formula & case & functional & remark & result \\
\hline
am-SiO$_2$ with a surface OH concentration of 4.1 per nm² & O atom (bonded to C and Ti; one of 3 alike) of intact adsorbed Ti(OMe)4, θ = 0.69 nm⁻² & HSE06 ΔSCF on r2SCAN+rVV10 geometries & its lab check passed, but had no case like this; one small patch, and a learned potential made the glass; the surface is metastable, as it has a lower form & O 1s BE (vs. E$_{vac}$ of the adsorbate-free surface, one-point calibration to experiment) 537.17 eV; E$_B$(O 1s) − E$_B$(substrate O 1s) -1.00 eV \\
am-Al$_2$O$_3$ with a surface OH concentration of 7.2 per nm² & surface O atom (bonded to H and Al; level with the surface's top heavy atom; one of 2 alike) & PBEsol ΔSCF on r2SCAN+rVV10 geometries & one small patch, and a learned potential made the glass; the surface is metastable, as it has a lower form & O 1s core ionization energy (vacuum-level reference, calibrated using one measured peak) 536.30 eV; E$_B$(O 1s) − E$_B$(substrate O 1s) 0.26 eV \\
hydroxylated monoclinic HfO$_2$($\bar{1}$11) surface (2.3 terminal OH/nm², 2.3 bridging OH/nm²) & surface O atom (bonded to Hf, and to Hf of the adsorbate; accepting an H bond from O; level with the adsorbate-free surface's top heavy atom) beside the adsorbed product of the step O-Hf(NEtMe)3* → O-HfH(NEtMe)2* + MeN=CHMe (earlier: Hf(NEtMe)4 binds at O-H and loses NEtMe as HNEtMe), θ = 0.76 nm⁻² & HSE06 ΔSCF on r2SCAN+rVV10 geometries & its lab check passed, but had no case like this; the product may have lower forms & O 1s BE (vs. E$_{vac}$ of the adsorbate-free surface, one-point calibration to experiment) 535.09 eV; E$_B$(O 1s) − E$_B$(substrate O 1s) -0.10 eV \\